La4BiSe3 (Pm-3m)
functional: r2SCAN+rVV10, from the optical spectrum
free-carrier plasma energy: 4.26 eV